Σ31 (651)[-111] symmetric tilt grain boundary in fcc Cu; r²SCAN; shortest Cu–Cu interatomic distance: 2.26 Å